Calculated properties

magnesium monoxide, magnesium-site manganese (Mn_Mg), defect conc. 1E20/cm³, zero charge, 5 unpaired e⁻
functional: PBEsol (partly with r2SCAN force constants) + T-matrix and Boltzmann transport
remark: the same calculation in r2SCAN missed its lab check; leaves out scattering by the defect's spin or reorientation
reduction in lattice thermal conductivity at room temperature: 15 %
excess thermal resistivity at room temperature: 3.2 m K/kW

initially clean m-HfO₂(001) after O → 2 Br exchange at 2.8 O/nm² (rearranged structure), 1.05 nm² slab cell
functional: RPBE//r2SCAN+rVV10
remark: a rebuilt layer, which a real surface needn't reach
ΔE_vac vs. the unmodified surface (referenced to the potential deep in the slab): 0.13 eV